{"formula": "Pt2CuIn", "sg": "P4/mmm", "case": "r2SCAN structure", "xc": "HSE06 + Boltzmann transport with a constant relaxation time", "remark": "the same calculation in r2SCAN missed its lab check on Hall coefficients for a constant mean free path", "ordinary low-field Hall coefficient R_H for B ∥ a at 295 K (negative for electrons) [×10⁻¹⁰ m³/C]": 1.64, "ordinary part of the weak-field Hall coefficient at 295 K for H//c (R_H < 0 if electron-like) [×10⁻¹⁰ m³/C]": 5.59, "ordinary Hall coefficient R_0 in the weak-field limit at 295 K, averaged over directions (negative for electron-like carriers) [×10⁻¹⁰ m³/C]": 2.96}
{"formula": "CaAg2Ge2", "sg": "I4/mmm", "case": "r2SCAN structure", "xc": "HSE06 + Boltzmann transport with a constant mean free path", "remark": "the same calculation in r2SCAN missed its lab check; the mean Hall coefficient's sign depends on the scattering that is assumed", "ordinary low-field Hall coefficient R_H for B ∥ a at 295 K (negative for electrons) [×10⁻¹⁰ m³/C]": 0.379, "ordinary part of the weak-field Hall coefficient at 295 K for H//c (R_H < 0 if electron-like) [×10⁻¹⁰ m³/C]": 0.020, "ordinary Hall coefficient R_0 in the weak-field limit at 295 K, averaged over directions (negative for electron-like carriers) [×10⁻¹⁰ m³/C]": 0.259}
{"formula": "LaAlSi2", "sg": "P-3m1", "case": "r2SCAN structure", "xc": "r2SCAN + Boltzmann transport with a constant relaxation time", "remark": "this method missed its lab check on Hall coefficients for a constant mean free path; so anisotropic that a polycrystal's value can lie far from the mean", "ordinary low-field Hall coefficient R_H for B ∥ a at 295 K (negative for electrons) [×10⁻¹⁰ m³/C]": -1.29, "ordinary part of the weak-field Hall coefficient at 295 K for H//c (R_H < 0 if electron-like) [×10⁻¹⁰ m³/C]": -5.80, "ordinary Hall coefficient R_0 in the weak-field limit at 295 K, averaged over directions (negative for electron-like carriers) [×10⁻¹⁰ m³/C]": -2.79}
{"formula": "BaPd", "sg": "Cmcm", "case": "r2SCAN structure, axes a < c < b", "xc": "r2SCAN with spin–orbit coupling + Boltzmann transport with a constant relaxation time", "remark": "the same calculation in r2SCAN missed its lab check on Hall coefficients for a constant mean free path; the mean Hall coefficient's sign depends on the scattering that is assumed; so anisotropic that a polycrystal's value can lie far from the mean", "ordinary low-field Hall coefficient R_H for B ∥ a at 295 K (negative for electrons) [×10⁻¹⁰ m³/C]": 12.9, "weak-field ordinary Hall coefficient at 295 K with the magnetic field along the b axis [×10⁻¹⁰ m³/C]": 35.4, "ordinary part of the weak-field Hall coefficient at 295 K for H//c (R_H < 0 if electron-like) [×10⁻¹⁰ m³/C]": -99.0, "ordinary Hall coefficient R_0 in the weak-field limit at 295 K, averaged over directions (negative for electron-like carriers) [×10⁻¹⁰ m³/C]": -16.9}
{"formula": "eta2-CuAl", "case": "r2SCAN structure, axes b < c < a", "xc": "LAK + Boltzmann transport with a constant relaxation time", "remark": "the same calculation in r2SCAN missed its lab check on Hall coefficients for a constant mean free path", "ordinary Hall coefficient R_0 in the weak-field limit at 295 K, averaged over directions (negative for electron-like carriers) [×10⁻¹⁰ m³/C]": 0.797}
{"formula": "HfVP", "sg": "Pnma", "case": "r2SCAN structure, axes b < a < c", "xc": "r2SCAN with spin–orbit coupling + Boltzmann transport with a constant mean free path", "remark": "the same calculation in r2SCAN missed its lab check; a component's sign depends on the scattering that is assumed", "ordinary low-field Hall coefficient R_H for B ∥ a at 295 K (negative for electrons) [×10⁻¹⁰ m³/C]": 1.90, "weak-field ordinary Hall coefficient at 295 K with the magnetic field along the b axis [×10⁻¹⁰ m³/C]": 1.22, "ordinary part of the weak-field Hall coefficient at 295 K for H//c (R_H < 0 if electron-like) [×10⁻¹⁰ m³/C]": -4.27, "ordinary Hall coefficient R_0 in the weak-field limit at 295 K, averaged over directions (negative for electron-like carriers) [×10⁻¹⁰ m³/C]": -0.383}
{"formula": "hafnium indium carbide MAX phase", "case": "r2SCAN structure", "xc": "HSE06 + Boltzmann transport with a constant mean free path", "remark": "the same calculation in r2SCAN missed its lab check; the mean Hall coefficient's sign depends on the scattering that is assumed; so anisotropic that a polycrystal's value can lie far from the mean", "ordinary low-field Hall coefficient R_H for B ∥ a at 295 K (negative for electrons) [×10⁻¹⁰ m³/C]": -0.283, "ordinary part of the weak-field Hall coefficient at 295 K for H//c (R_H < 0 if electron-like) [×10⁻¹⁰ m³/C]": 3.53, "ordinary Hall coefficient R_0 in the weak-field limit at 295 K, averaged over directions (negative for electron-like carriers) [×10⁻¹⁰ m³/C]": 0.988}
{"formula": "ScZn2", "sg": "P63/mmc", "case": "r2SCAN structure", "xc": "r2SCAN + Boltzmann transport with a constant relaxation time", "remark": "this method missed its lab check on Hall coefficients for a constant mean free path", "ordinary low-field Hall coefficient R_H for B ∥ a at 295 K (negative for electrons) [×10⁻¹⁰ m³/C]": -0.881, "ordinary part of the weak-field Hall coefficient at 295 K for H//c (R_H < 0 if electron-like) [×10⁻¹⁰ m³/C]": -1.09, "ordinary Hall coefficient R_0 in the weak-field limit at 295 K, averaged over directions (negative for electron-like carriers) [×10⁻¹⁰ m³/C]": -0.951}
{"formula": "Hf2Be17", "sg": "R-3m", "case": "r2SCAN structure", "xc": "r2SCAN with spin–orbit coupling + Boltzmann transport with a constant mean free path", "remark": "the same calculation in r2SCAN missed its lab check", "ordinary low-field Hall coefficient R_H for B ∥ a at 295 K (negative for electrons) [×10⁻¹⁰ m³/C]": 3.08, "ordinary part of the weak-field Hall coefficient at 295 K for H//c (R_H < 0 if electron-like) [×10⁻¹⁰ m³/C]": 2.55, "ordinary Hall coefficient R_0 in the weak-field limit at 295 K, averaged over directions (negative for electron-like carriers) [×10⁻¹⁰ m³/C]": 2.90}
{"formula": "Zr9Ni11", "sg": "I4/m", "case": "r2SCAN structure", "xc": "PBEsol + Boltzmann transport with a constant mean free path", "remark": "the same calculation in r2SCAN missed its lab check", "ordinary low-field Hall coefficient R_H for B ∥ a at 295 K (negative for electrons) [×10⁻¹⁰ m³/C]": 3.28, "ordinary part of the weak-field Hall coefficient at 295 K for H//c (R_H < 0 if electron-like) [×10⁻¹⁰ m³/C]": 5.11, "ordinary Hall coefficient R_0 in the weak-field limit at 295 K, averaged over directions (negative for electron-like carriers) [×10⁻¹⁰ m³/C]": 3.89}
{"formula": "ZrSn2", "sg": "Fddd", "case": "r2SCAN structure, axes a < b < c", "xc": "r2SCAN with spin–orbit coupling + Boltzmann transport with a constant relaxation time", "remark": "the same calculation in r2SCAN missed its lab check on Hall coefficients for a constant mean free path; the mean Hall coefficient's sign depends on the scattering that is assumed", "ordinary low-field Hall coefficient R_H for B ∥ a at 295 K (negative for electrons) [×10⁻¹⁰ m³/C]": -1.23, "weak-field ordinary Hall coefficient at 295 K with the magnetic field along the b axis [×10⁻¹⁰ m³/C]": -1.65, "ordinary part of the weak-field Hall coefficient at 295 K for H//c (R_H < 0 if electron-like) [×10⁻¹⁰ m³/C]": -2.17, "ordinary Hall coefficient R_0 in the weak-field limit at 295 K, averaged over directions (negative for electron-like carriers) [×10⁻¹⁰ m³/C]": -1.68}
{"formula": "Zr2Cu", "sg": "C2/m", "case": "r2SCAN structure, axes b < c < a", "xc": "r2SCAN + Boltzmann transport with a constant relaxation time", "remark": "this method missed its lab check on Hall coefficients for a constant mean free path; the mean Hall coefficient's sign depends on the scattering that is assumed", "ordinary Hall coefficient R_0 in the weak-field limit at 295 K, averaged over directions (negative for electron-like carriers) [×10⁻¹⁰ m³/C]": -1.33}
{"formula": "SrHgPb", "sg": "P63mc", "case": "r2SCAN structure", "xc": "PBEsol + Boltzmann transport with a constant relaxation time", "remark": "the same calculation in r2SCAN missed its lab check on Hall coefficients for a constant mean free path", "ordinary low-field Hall coefficient R_H for B ∥ a at 295 K (negative for electrons) [×10⁻¹⁰ m³/C]": -36.1, "ordinary part of the weak-field Hall coefficient at 295 K for H//c (R_H < 0 if electron-like) [×10⁻¹⁰ m³/C]": -38.6, "ordinary Hall coefficient R_0 in the weak-field limit at 295 K, averaged over directions (negative for electron-like carriers) [×10⁻¹⁰ m³/C]": -36.9}
{"formula": "BaPtAs", "sg": "P213", "case": "r2SCAN structure", "xc": "LAK + Boltzmann transport with a constant relaxation time", "remark": "the same calculation in r2SCAN missed its lab check on Hall coefficients for a constant mean free path; without dispersion, so weakly bound layers or chains may lie too far apart; the mean Hall coefficient's sign depends on the scattering that is assumed", "295 K ordinary Hall coeff. (low field, − for electrons, + for holes) [×10⁻¹⁰ m³/C]": -3.61}
{"formula": "MnP-type PtGe", "sg": "Pnma", "case": "r2SCAN structure, axes b < a < c", "xc": "PBEsol + Boltzmann transport with a constant relaxation time", "remark": "the same calculation in r2SCAN missed its lab check on Hall coefficients for a constant mean free path; the mean Hall coefficient's sign depends on the scattering that is assumed", "ordinary low-field Hall coefficient R_H for B ∥ a at 295 K (negative for electrons) [×10⁻¹⁰ m³/C]": 0.909, "weak-field ordinary Hall coefficient at 295 K with the magnetic field along the b axis [×10⁻¹⁰ m³/C]": -2.27, "ordinary part of the weak-field Hall coefficient at 295 K for H//c (R_H < 0 if electron-like) [×10⁻¹⁰ m³/C]": 3.08, "ordinary Hall coefficient R_0 in the weak-field limit at 295 K, averaged over directions (negative for electron-like carriers) [×10⁻¹⁰ m³/C]": 0.571}
{"formula": "Pd8In2Se", "sg": "P4/mmm", "case": "r2SCAN structure", "xc": "LAK + Boltzmann transport with a constant relaxation time", "remark": "the same calculation in r2SCAN missed its lab check on Hall coefficients for a constant mean free path", "ordinary low-field Hall coefficient R_H for B ∥ a at 295 K (negative for electrons) [×10⁻¹⁰ m³/C]": 0.193, "ordinary part of the weak-field Hall coefficient at 295 K for H//c (R_H < 0 if electron-like) [×10⁻¹⁰ m³/C]": 1.22, "ordinary Hall coefficient R_0 in the weak-field limit at 295 K, averaged over directions (negative for electron-like carriers) [×10⁻¹⁰ m³/C]": 0.535}